{"compound": "GaInN4ScY", "space_group": "P2/m, No. 10", "method": "DFT-LDA", "remark": "doubtful: the cell and its end members may not have kept one structure", "YScIn2N4–YScGa2N4 mixing energy (P2/m endmembers as reference) [meV per atom]": 56.70}